Calculations on Ni on Ti's site in anatase TiO2 (I41/amd) (net spin 0 μB at charge 0 and 1 μB at charge -1) with r2SCAN meta-GGA (remark: the same atoms are lower as another defect; the host also self-traps holes; such energies were too low in their lab check) yield a vertical transition energy for radiative hole capture, initial charge state -1 of 0.23 eV and a Franck-Condon photoionization energy for hole release from charge 0 of 1.76 eV.
Calculations on N on O's site in HfZrO4 (Pc) (on the O site with 2 Hf + 1 Zr neighbours at a mean 2.11 Å, net spin 1 μB at charge +2 and 0 μB at charge +1, in a metastable form at charge +2) with DD-r2SCAN (remark: such values missed their lab check) yield a vertical photoluminescence energy for electron capture at charge +2 of 2.89 eV and an E_abs for electron photoemission to the conduction band from q = +1 (vertical) of 5.73 eV.